Computed values

According to r²SCAN+rVV10, LiBaBiS₃ (space group P2₁/m) has a cell volume per atom of 25 Å^3/atom.

At the r2SCAN meta-GGA level, Ca4PdAu3 (space group Pmm2) shows a worst-axis resistivity scaling figure of merit ρ0 × λ of 29.0 ×10⁻¹⁶ Ω m².

According to r2SCAN meta-GGA, NaTa(BO₃)₂ (space group R-3) has a calculated lowest direct bandgap including spin-orbit interaction of 4.77 eV.

According to r²SCAN+rVV10 shifted to the HSE06 gap, PH₄Br (phosphonium bromide) (space group P4/nmm) has a threshold energy for direct absorption of 1 per micrometer of 5.47 eV, a calculated absorption onset relative to the band gap of 0.16 eV, a threshold energy for direct absorption of 10 per micrometer of 5.68 eV, an absorption coefficient at 589 nm from direct transitions of 0.00 per μm and a theoretical maximum power conversion efficiency of a 0.5 μm thick solar cell from direct absorption of 0.0 %.